| crystal | space group | case | theory | remark | effective mass of electrons [mₑ] |
|---|---|---|---|---|---|
| SbSe2 | C2/m | -2% biaxial strain in the (001) plane | rVV10 | doubtful | 0.23 |
| bismuth tungsten oxide (Bi2WO6) | Aea2, orthorhombic | - | r2SCAN meta-GGA | doubtful | 2.21 |